formula & symmetry & system & method & remark & bulk modulus K [GPa] & experiment \\
\hline
Ga₆AlN₃As₄ & #44 & - & PET-MAD-S 1.6 (machine-learned potential) & - & 103 & - \\
Ti₅MoRu₄ & #123 & - & GGA-PBEsol & - & 223 & - \\
Ca₂PdAu₃Ga₂ & #156 & - & GGA-PBEsol & - & 81 & - \\
Sn₂ZnN & #194 & on the lattice of Ti2ZnN & GGA-PBEsol & - & 310 & - \\
YTiNi & #62 & on the lattice of ScTiNi & SevenNet-l3i5 (machine-learned potential) & doubtful: it relaxed to a cell whose proportions differ from the given one's by over 8% & 131 & - \\
Cd2Fe3Ge & R-3m & - & PET-OMat-S (machine-learned potential) & - & 96 & - \\
Fe6IrAl & R-3m & - & GGA-PBEsol & - & 201 & - \\
Cd4SnSiO8 & P2/m & - & SevenNet-l3i5+D3(BJ) (machine-learned potential) & - & 157 & - \\
MgPd₅Cd₂ & #139 & - & PET-MAD-S 1.6 (machine-learned potential) & - & 120 & - \\
ordered K₂Na₀.₂₅Li₀.₇₅As & #44 & - & PET-MAD-S 1.6 (machine-learned potential) & - & 17 & - \\
Ag₃AuIn₈ & #87 & - & PET-MAD-S 1.6 (machine-learned potential) & - & 55 & - \\
kotulskite (palladium monotelluride) & - & - & r²SCAN & - & 105 & - \\
Hf₆Ga₂C & #123 & - & GGA-PBEsol & - & 135 & - \\
In₂BiS & #123 & - & PET-OMat-S (machine-learned potential) & - & 50 & - \\
Rb₂MgCaF₆ & #225 & - & r²SCAN & - & 67 & - \\
CdAl2C & P63/mmc & on the lattice of GaAl2C & MACE-MPA-0 (machine-learned potential) & - & 134 & - \\
SrCd₅Se₆ & #12 & - & PET-OMat-S (machine-learned potential) & - & 45 & - \\
VSn₂ & #70 & - & PET-OMat-S (machine-learned potential) & - & 87 & - \\
Co₂Ni₉As & #123 & - & PET-OMat-S (machine-learned potential) & - & 187 & - \\
1T-niobium(IV) selenide & - & - & vdW-DF3-opt2 & - & 45 & NbSe2 (P63/mmc): bulk modulus = 41 GPa \\
1T-tantalum(IV) selenide & - & - & rev-vdW-DF2 & - & 43 & TaSe2 (phase not stated): bulk modulus = 44 GPa \\
BaPtTeS6 & P-31c & - & PET-OMat-S (machine-learned potential) & - & 43 & - \\
ZrPt5Cu2 & I4/mmm & - & HSE06 & - & 213 & - \\
SrAg2Sn3 & P6/mmm & on the lattice of SrAg2Al3 & PET-OMat-S (machine-learned potential) & - & 148 & - \\
ordered Mg₀.₅Hg₀.₅S & #156 & - & GGA-PBEsol & - & 58 & - \\
SrRu2Sn2 & I4/mmm & - & GGA-PBEsol & - & 88 & - \\
Zr₁₂Cu₃Ni & #139 & - & MACE-MPA-0 (machine-learned potential) & - & 102 & - \\
MnGeSb₂O₈ & #65 & - & r²SCAN & not the ground state & 200 & - \\
Na₂TeO₄ (sodium tellurate(VI)) & #139 & - & SevenNet-0 (machine-learned potential) & - & 81 & - \\
MgTi₂C & #160 & - & GGA-PBEsol & - & 101 & - \\
CdGeTeO6 & P-31c & - & MACE-MPA-0 (machine-learned potential) & - & 115 & - \\
LiMnN & #31 & - & SevenNet-0 (machine-learned potential) & doubtful: it relaxed to a cell whose proportions differ from the given one's by over 8% & 96 & - \\